A Zn atom (bonded to 4 O; 2.31 Å from the defect) at an O vacancy holding two H (charge 0; as two H on metals; the missing O was bonded to 3 In; nearest metals In at 2.1 Å, In at 2.2 Å, In at 2.2 Å, In at 3.0 Å and In at 3.4 Å) in In-Ga-Zn oxide (amorphous, 4:1:1 metal atomic ratio) was studied in r²SCAN (remark: such values missed their lab check; a learned potential made the glass), where its quadrupole coupling C_Q of ⁶⁷Zn equals 23.0 MHz and its field-gradient asymmetry η equals 0.49.

a slab model of the orthorhombic Pca21 Hf0.5Zr0.5O2 (100) surface (free-standing, 6 cation layers) (polar along c, Hf and Zr alternating plane by plane, 1×2 supercell, clean, 1 Be replacing Hf and 1 missing O per 51 Å² cell, dopants placed in the subsurface cation layer of the face that had the lower vacuum level prior to doping) was studied in LDA on r²SCAN+rVV10 geometries (remark: not checked against measurements; the doped film is only metastable), where its solution energy (taking up wurtzite BeO and giving off monoclinic HfO2) equals 1.300 eV per Be and its change on doping in the vacuum-level step (face with the higher vacuum level before doping minus face with the lower vacuum level before doping) equals -0.22 eV.

A Ga atom (bonded to 5 O; to 6 O without the defect; 1.75 Å from the defect) at an O vacancy (charge 0; the missing O was bonded to 3 Ga; nearest metals Ga at 1.6 Å, Ga at 1.7 Å, Ga at 1.8 Å, Ga at 3.2 Å and Ga at 3.4 Å) in Ga2O3 (amorphous) was studied in r²SCAN (remark: such values missed their lab check; a learned potential made the glass), where its quadrupole coupling C_Q of ⁷¹Ga equals -10.0 MHz and its field-gradient asymmetry η equals 0.79.

Within harmonic transition-state theory on optB88-vdW//rev-vdW-DF2, the reaction cyclo[C(O)CCH2CHCCCH2CH2]* → cyclo[C(O)CCHCHCCCH2CH2]* + H* on Ir(100) (remark: the same calculation in rev-vdW-DF2 missed its lab check on barriers) is found to have a log10 of the forward rate constant in s⁻¹ (200 °C) of 7.0, a log10 of the forward rate constant in s⁻¹ (300 °C) of 8.1, a log10 of the forward rate constant in s⁻¹ (400 °C) of 9.0 and a log10 of the backward rate constant in s⁻¹ (300 °C, per site at unit coverages) of 6.4.

perovskite BaTiO3 ((111) film clamped to the lattice of SrRuO3, space group R3m, pseudocubic axes a ≤ b ≤ c) was studied in GGA-PBEsol (remark: the same calculation in r2SCAN+rVV10 missed its lab check; the cell is polar, so this may be a frozen ferroelectric's response; r2SCAN+rVV10 missed a lab check of how strain shifts anatase's soft mode), where its soft-mode share of the ionic permittivity along a equals 0.70 and its soft-mode share of the ionic permittivity along b equals 0.70.

Within r²SCAN, an O atom (bonded to 4 In; 3.27 Å from the defect) at an O vacancy (charge 0; the missing O was bonded to 4 In; nearest metals In at 1.9 Å, In at 2.1 Å, In at 2.3 Å, In at 2.8 Å and In at 3.9 Å) in In2O3 (amorphous) (remark: not checked against measurements; a learned potential made the glass; the structure isn't a minimum in HSE06; it may ionize in a larger cell; with the core hole its sign may differ) is found to have an initial-state O 1s binding-energy shift (relative to its element's mean in the defect-free film) of -0.38 eV and an initial-state O 1s binding-energy shift (relative to the same atom without the defect) of -0.13 eV.

Within r²SCAN+rVV10//rev-vdW-DF2, CH3OH* decomposition into CH3* and OH* on the Ru(0001) surface carrying 1.9 chd per nm² (1.59 nm² cell, chd: 1,3-cyclohexadiene) (remark: the same calculation in rev-vdW-DF2 missed its lab check on clean surfaces' barriers; a structure isn't fully relaxed) is found to have an activation barrier from the adsorbed reactant of 1.41 eV, a reverse activation barrier from the separately adsorbed products of 2.51 eV and an energy of the transition state relative to the gas-phase reactant of 0.70 eV.

The etch step (*Ge)SiCl3 + H2O(g) → *GeH + SiCl3(OH)(g) (H2O breaking the last Si-Ge back bond) on H/Ge(111) at a coverage of one H on every top-layer Ge atom (lateral cell size: 1.25 nm²) was studied in r²SCAN+rVV10 (remark: this method missed its lab check on barriers), where its activation barrier (from the adsorbed state) equals 1.58 eV, its transition-state energy (relative to the separated reactants) equals 1.36 eV, its reverse barrier (from the adsorbed products) equals 2.16 eV and its overall barrier (largest rise from any state to a later one, desorption included) equals 1.58 eV.

An In atom (bonded to 6 O; 2.77 Å from the defect) at interstitial H (charge -1; as a hydroxyl; nearest metals Zn at 2.4 Å, In at 2.8 Å, In at 2.9 Å, In at 3.0 Å and In at 3.1 Å) in amorphous In-Zn mixed oxide with a molar In-to-Zn ratio of 2:1 was studied in LAK on r²SCAN geometries (remark: such values missed their lab check, which had only other elements; a learned potential made the glass; metals trap two of the electrons, and in HSE06 such forms are almost never as stable as charge +1; the sign means little, as η is near 1), where its quadrupole coupling C_Q of ¹¹⁵In equals 285 MHz.

Within rev-vdW-DF2, CHCHCH on the Si/Ti-terminated C54 TiSi2(131) surface (a < b < c setting) is found to have a shortest bond from adsorbate C to surface Si of 1.90 Å, a shortest bond from adsorbate C to surface Ti of 2.22 Å, a longest C-H bond length within the adsorbate of 1.11 Å and a longest C-C bond length within the adsorbate of 1.44 Å.

PO_ads on rhodium (100) was studied in rev-vdW-DF2 (remark: this method missed its lab check), where its formation energy (against H2O(g), PH3(g) and H2(g)) equals -2.75 eV.

Within GGA-PBEsol, Cu at the coincidence interface of Ru(0001) with β-Si3N4(0001) (one solute atom per 1.58 nm², matched at 25:3 surface cells, rotated by 30°, Si3N4 strained by 2.6% and 2.6%) (remark: the same calculation in r2SCAN missed its lab check; an idealized interface, with no sites tried inside the Si3N4; the fracture surfaces are metastable; includes a transfer of charge that parted faces wouldn't have) is found to have a Rice-Wang change in the work of separation per solute atom (negative if embrittling) (solute on the Si3N4 fracture surface) of 0.57 eV.

Ni3 cluster on H-terminated Si(111) (one H per top Si atom) (minimum-energy geometry found, adsorbate–surface reaction allowed) was studied in GGA-PBEsol (remark: the same calculation in r2SCAN+rVV10 missed its lab check; an atom lies within the surface; includes the cost of raising sunken adatoms to the surface; it reacts with the surface, and a lower structure may well be missing), where its binding energy per atom against isolated adatoms (positive if bound) equals 0.17 eV.

Within r²SCAN+rVV10 + spin-orbit coupling, Fe on N's site in free-standing monolayer h-BN (remark: such values missed their lab check) is found to have a transition level above valence band (+2/+1) of -1.89 eV, a transition level relative to the vacuum level (+2/+1) of -7.93 eV, a transition level above valence band (+1/0) of 1.16 eV, a transition level relative to the vacuum level (+1/0) of -4.88 eV, a transition level above valence band (0/-1) of 4.04 eV and a transition level relative to the vacuum level (0/-1) of -2.00 eV.

Within RPBE on r²SCAN geometries, Sn at an Zr site in a-Cu50Zr50 (mean across local environments, one per site) (remark: the same calculation in r2SCAN missed its lab check; a learned potential made the glass; only 1 site gave a value; sites were chosen for an easy hop of the host's atom) is found to have an activation energy of the vacancy hop relative to Zr's own (barrier difference less binding) of 0.10 eV.

The metal atom (of those within 4 Å) whose 1s level changes most at interstitial H (charge +1) in In-Ga-Zn oxide (amorphous, 10:1:1 metal atomic ratio) was studied in r²SCAN ΔSCF (remark: not checked against measurements; a learned potential made the glass; some sites aren't minima in HSE06; some sites include a lasting rearrangement of the glass), where its scatter (1σ) of the core-level In 3d binding-energy shift (over 22 sites where that is In) equals 0.27 eV.

the gas-phase ligand-exchange reaction Ti(CH3)Cl3 + AlH(CH3)2 → TiH(CH3)Cl2 + Al(CH3)2Cl was studied in ωB97X-D3(BJ), where its reaction entropy at 298 K and 1 bar equals 17.5 J/(mol K) and its zero-point contribution to the reaction enthalpy equals -1.4 kJ/mol.

Within r²SCAN on r²SCAN+rVV10 geometries, Sb-substituted 2H-MoS2 (P63/mmc, 1% of S replaced, N_Sb = 3.7×10²⁰ cm⁻³) (bulk layered structure, periodically repeated neutral impurities, r2SCAN+rVV10 lattice of the pure host, spin-orbit coupling not included) (remark: the same calculation in HSE06 missed its lab check) is found to have a theoretical change in the band gap (undoped host with as many holes in jellium) of 0.004 eV, an optical effective mass (undoped host with as many holes in jellium) of 0.787 m_e and a unscreened plasma energy (undoped host with as many holes in jellium) of 0.804 eV.

Interstitial H in cubic BAs in F-43m (charge 0, C3v symmetry, local vibrational mode: the 4th highest of 4, a bend or wag of H across its bond to B, 2-fold degenerate, in a phonon gap) was studied in r²SCAN (remark: its lab check passed, but had no case like this), where its harmonic wavenumber equals 586 cm-1 and its harmonic wavenumber (D in place of the defect's H) equals 449 cm-1.

Within r²SCAN, an O atom (bonded to 2 Ga and 1 Zn; 2.94 Å from the defect) at an O vacancy (charge 0; the missing O was bonded to 2 Ga and 1 Zn; nearest metals Ga at 1.2 Å, Ga at 1.5 Å, Zn at 2.7 Å, Ga at 3.5 Å and Zn at 3.6 Å) in amorphous Ga-Zn mixed oxide with a molar Ga-to-Zn ratio of 2:1 (remark: not checked against measurements; a learned potential made the glass; includes a lasting rearrangement of the glass; with the core hole its sign may differ) is found to have an initial-state O 1s binding-energy shift (relative to its element's mean in the defect-free film) of -0.06 eV and an initial-state O 1s binding-energy shift (relative to the same atom without the defect) of -0.09 eV.

Within HSE, a vacancy of Be in wurtzite BeO in P63mc (net spin 3 μB at charge +1 and 2 μB at charge 0) (remark: such values missed their lab check) is found to have a relaxation energy (charge +1, from the geometry of charge 0) of 0.95 eV, a Huang Rhys factor (charge +1, from the geometry of charge 0) of 11, an effective phonon energy (charge +1, along the +1/0 configuration coordinate) of 73 meV, a relaxation energy (charge 0, from the geometry of charge +1) of 0.98 eV, a Huang Rhys factor (charge 0, from the geometry of charge +1) of 9.4 and an effective phonon energy (charge 0, along the +1/0 configuration coordinate) of 92 meV.

gaseous AlH2(AsH3) (name: (arsine)dihydridoaluminium) was studied in binary-encounter-Bethe (BEB) theory on G0W0 levels//ωB97X-D3(BJ) (remark: not checked against measurements), where its total electron-impact ionization cross section at 8 eV equals 0.346 Å², its total electron-impact ionization cross section at 10 eV equals 0.928 Å², its total electron-impact ionization cross section at 12 eV equals 1.78 Å², its total electron-impact ionization cross section at 15 eV equals 3.39 Å², its total electron-impact ionization cross section at 20 eV equals 6.12 Å² and its total electron-impact ionization cross section at 30 eV equals 9.05 Å².

Si on Hf's site next to Si on Hf's site in HfSiO4 in I41/amd (charge +3, spin 3/2, about C1 symmetry, nucleus: Hf with 8 O at 2.04 to 2.33 Å, 4.05 Å from the atom with the most spin) was studied in PBEsol on HSE06 geometries, where its net spin on the atom (in its Voronoi cell) equals -0.017 electrons.

A Zr atom (bonded to 5 O at 2.17 to 2.34 Å; bonded to the added O; 2.5 Å into the orthorhombic Hf0.5Zr0.5O2 from the electrode's outer plane that the polarization points towards) at interstitial O (1.4 Å outside the electrode's outer plane that the polarization points towards) in a stack of orthorhombic Hf0.5Zr0.5O2 capacitor with TiN(111) electrodes was studied in r²SCAN ΔSCF (remark: atoms' shifts narrowly missed their lab check; one small model of the interface; the stack's own moments are left out; a final state screened by an electron from the metal, up to 1 eV under the poorly screened one; the oxide's binding energies are probably too high), where its difference of the Zr 3d binding energy from that of gaseous ZrF4 (the solid's counted from the Fermi level, and the gas's from the vacuum level) equals -11.06 eV.